## IrYSi in Pnma
r2SCAN results
bulk resistivity times mean free path along the axis where the product is largest: 38.4 ×10⁻¹⁶ Ω m²

## BiRhLa in P-62m
r2SCAN results
bulk resistivity times mean free path along the axis where the product is largest: 65.1 ×10⁻¹⁶ Ω m²

## Ti12AlSn3 in Pmmm
r2SCAN results
bulk resistivity times mean free path along the axis where the product is largest: 24.2 ×10⁻¹⁶ Ω m²
degree of spin polarization of the current: 36 %

## Ga3W2Zr4C3 in C2/c
r2SCAN results
bulk resistivity times mean free path along the axis where the product is largest: 51.6 ×10⁻¹⁶ Ω m²

## InZn5 in Cmmm
r2SCAN results
bulk resistivity times mean free path along the axis where the product is largest: 6.68 ×10⁻¹⁶ Ω m²

## La4Sn2O in P21/m
r2SCAN results
bulk resistivity times mean free path along the axis where the product is largest: 115 ×10⁻¹⁶ Ω m²
degree of spin polarization of the current: 40 %

## Zn3HfSc in Cmcm
r2SCAN results
bulk resistivity times mean free path along the axis where the product is largest: 33.2 ×10⁻¹⁶ Ω m²

## Pt3Rh in Cmmm
r2SCAN results
bulk resistivity times mean free path along the axis where the product is largest: 4.94 ×10⁻¹⁶ Ω m²
degree of spin polarization of the current: -6 %

## Ti13Zr3 in Amm2
r2SCAN results
bulk resistivity times mean free path along the axis where the product is largest: 17.4 ×10⁻¹⁶ Ω m²

## Sn2Al2Ca in P-3m1
r2SCAN results
bulk resistivity times mean free path along the axis where the product is largest: 105 ×10⁻¹⁶ Ω m²

## MgSc3 in P63/mmc
r2SCAN results
bulk resistivity times mean free path along the axis where the product is largest: 22.2 ×10⁻¹⁶ Ω m²
degree of spin polarization of the current: 19 %

## Mn3Ni12Ag in P4/mmm
r2SCAN results
bulk resistivity times mean free path along the axis where the product is largest: 14.4 ×10⁻¹⁶ Ω m²
degree of spin polarization of the current: 55 %

## Ga4Co3Sc2 in Fmmm
r2SCAN results
bulk resistivity times mean free path along the axis where the product is largest: 35.3 ×10⁻¹⁶ Ω m²

## Ba2AuGa4Ge3 in P-4m2
r2SCAN results
bulk resistivity times mean free path along the axis where the product is largest: 87.8 ×10⁻¹⁶ Ω m²

## Rh3Sc2Si5 in Ibam
r2SCAN results
bulk resistivity times mean free path along the axis where the product is largest: 35.8 ×10⁻¹⁶ Ω m²

## Ba2SrAg in Cmcm
r2SCAN results
bulk resistivity times mean free path along the axis where the product is largest: 38.3 ×10⁻¹⁶ Ω m²
degree of spin polarization of the current: 5 %